YRh3C (space group Pm-3m), neutral C vacancy, 40-atom cell
functional: PBEsol
avg. 1NN radial relaxation around the defect (+ outward, − inward): 0.014 Å
largest displacement of a host atom: 0.061 Å

ordered TiSi0.5Ge0.5 (space group Pmmm, no. 47), neutral point defect Va_Ti (site 2 of 2), 32-atom supercell
functional: PBEsol
avg. 1NN radial relaxation around the defect (+ outward, − inward): -0.056 Å
largest displacement of a host atom: 0.134 Å